formula, symmetry, case, method, remark, result
TaNbCo2Si2, P-4m2, +0.75% isotropic strain within the (001) plane, WC, -, volume 14.7 Å³/atom
Au7Ge, Fm-3m, -, hybrid DFT (HSE06), -, volume 17.7 Å³/atom
CsPbO6I, P312, under 20 GPa, DFT (r2SCAN), without LO-TO splitting, highest-frequency Γ mode without LO–TO splitting 750 cm^-1
KSr2O6I, R-3, -, DFT (PBEsol), -, hole effective mass (harmonic mean over directions) 2.514 m_0; Hill shear modulus 24.77 GPa; E_VRH 65.30 GPa; second-order elastic constant C11 120.0 GPa; second-order elastic constant C12 48.21 GPa